Calculated properties

| Formula | Symmetry | Functional | Average interband contribution to Im(ε) in the 800–2500 nm range |
|---|---|---|---|
| intermetallic Mg4CuAu5 | P4/mmm | r²SCAN | 34 |